Simulation summary

- Pd5Ag2Au2 (space group #2): r2SCAN meta-GGA C44 52.2 GPa, C55 54.2 GPa, C66 41.2 GPa, C14 -5.3 GPa, C15 6.7 GPa, C16 20.0 GPa
- Rh3Bi2S2 (space group #12): r2SCAN meta-GGA C11 136 GPa, C12 59.1 GPa, C13 39.4 GPa, C22 114 GPa, C23 51.8 GPa, C33 92.5 GPa
- manganese uranate (space group #74): r2SCAN+U C44 49.4 GPa, C55 18.4 GPa, C66 57.7 GPa
- In4Sn3O12 (space group #2): r2SCAN meta-GGA C24 8.7 GPa, C25 -14.5 GPa, C26 7.0 GPa, C34 -0.6 GPa, C35 22.7 GPa, C36 -20.0 GPa
- AgSnO(AsO4) (space group C2/c): r2SCAN meta-GGA C46 9.6 GPa
- Hf2TiIr3 (space group Immm): r2SCAN meta-GGA C44 106 GPa, C55 51.0 GPa, C66 118 GPa
- Ag3SiF8 (space group #21): r2SCAN meta-GGA (remark: elastically unstable) C44 1.9 GPa, C55 7.3 GPa, C66 -3.0 GPa
- SrMgSi (space group Pnma): r2SCAN meta-GGA C11 106 GPa, C12 18.0 GPa, C13 21.4 GPa, C22 105 GPa, C23 36.6 GPa, C33 59.4 GPa
- Nb6Si5 (space group Ibam): r2SCAN meta-GGA C44 91.2 GPa, C55 123 GPa, C66 119 GPa
- GdBiO4 (space group #14): r2SCAN meta-GGA C11 202 GPa, C12 83.0 GPa, C13 78.2 GPa, C22 253 GPa, C23 86.6 GPa, C33 241 GPa
- PdAuF5 (space group #2): r2SCAN meta-GGA C11 150 GPa, C12 12.7 GPa, C13 23.4 GPa, C22 38.7 GPa, C23 29.9 GPa, C33 62.2 GPa
- C24H32FeN8O4 (space group #2): r2SCAN+rVV10 C44 5.6 GPa, C55 6.8 GPa, C66 4.2 GPa, C14 6.5 GPa, C15 0.2 GPa, C16 1.0 GPa
- Y4FeGa (space group #2): r2SCAN meta-GGA C11 73.7 GPa, C12 34.8 GPa, C13 28.0 GPa, C22 75.0 GPa, C23 42.3 GPa, C33 77.7 GPa
- K2Zn2Si8O19 (space group #5): r2SCAN meta-GGA C46 4.9 GPa
- CuNi2GeO6 (space group R3): r2SCAN+U C11 338 GPa, C12 164 GPa, C13 141 GPa, C33 314 GPa, C44 76.4 GPa, C14 2.1 GPa
- Cr3Ni2Rh3 (space group #71): r2SCAN meta-GGA C44 146 GPa, C55 152 GPa, C66 142 GPa
- Fe4AlSi3 (space group #123): r2SCAN meta-GGA C11 481 GPa, C12 155 GPa, C13 148 GPa, C33 476 GPa, C44 163 GPa, C66 169 GPa
- C4H6N2O6 (space group #2): r2SCAN+rVV10 C11 48.3 GPa, C12 15.8 GPa, C13 17.1 GPa, C22 39.1 GPa, C23 22.2 GPa, C33 20.9 GPa
- PdAu2 (space group #12): r2SCAN meta-GGA C46 -19.3 GPa
- YAgAl (space group Imm2): r2SCAN meta-GGA C44 43.3 GPa, C55 56.0 GPa, C66 41.7 GPa
- C6H10Cu4I4N8S2 (space group P-1): r2SCAN+rVV10 C24 -0.5 GPa, C25 -1.5 GPa, C26 0.9 GPa, C34 4.3 GPa, C35 -1.3 GPa, C36 1.7 GPa
- ZnNiP2O7 (space group #2): r2SCAN+U C45 -8.3 GPa, C46 2.3 GPa, C56 -1.9 GPa
- Y6Mg23Bi (space group #225): r2SCAN meta-GGA C11 57.0 GPa, C12 37.7 GPa, C44 34.3 GPa
- K3TiF6 (space group P-1): r2SCAN+U C11 47.1 GPa, C12 30.2 GPa, C13 35.4 GPa, C22 49.3 GPa, C23 36.9 GPa, C33 55.5 GPa